Relaxed structures from a DFT study of the gas-phase protolysis WH2Cp2 + CH3SH → WH2(CH3S)Cp + CpH

They can include metastable forms and fragments. Learned potentials proposed many of the starting structures.

A free molecule (6 C, 10 H, 1 S and 1 W atoms, singlet), relaxed in ωB97X-D3(BJ):
18
pbc="F F F"
W -0.441 0.566 -0.081
C 0.227 1.633 2.096
H 0.108 0.514 1.896
H -0.35 1.745 3.023
H 1.292 1.825 2.265
S -0.455 2.68 0.781
C -0.657 -1.72 -0.696
H -1.525 -2.337 -0.472
C 0.443 -1.49 0.181
H 0.59 -1.976 1.145
C 1.363 -0.581 -0.472
H 2.362 -0.312 -0.132
C 0.758 -0.228 -1.74
H 1.185 0.423 -2.501
C -0.478 -0.949 -1.859
H -1.174 -0.885 -2.693
H -1.401 1.207 -1.331
H -1.847 -0.115 0.59

The products' complex (11 C, 16 H, 1 S and 1 W atoms, singlet), relaxed in ωB97X-D3(BJ):
29
pbc="F F F"
W 0.056 0.066 -0.166
C 1.638 -1.67 -0.048
H 1.816 -2.237 0.863
C 0.691 -1.986 -1.065
H 0.028 -2.847 -1.074
C 0.798 -0.995 -2.085
H 0.229 -0.963 -3.01
C 1.813 -0.07 -1.7
H 2.139 0.803 -2.261
C 2.33 -0.495 -0.45
H 3.089 0.026 0.128
C -1.855 1.264 0.493
H -1.767 2.107 1.178
C -1.982 -0.072 0.936
H -2.041 -0.423 1.965
C -1.947 -0.896 -0.231
H -2.071 -1.977 -0.242
C -1.838 0.016 -1.357
H -1.924 -0.348 -2.382
C -2.409 1.356 -0.922
H -3.518 1.415 -0.954
H 0.122 1.611 -0.87
H 0.066 -0.514 1.427
C 1.743 0.856 2.764
H 0.913 0.454 3.365
H 2.422 0.025 2.512
H 2.303 1.577 3.379
S 1.148 1.717 1.29
H -1.99 2.199 -1.485
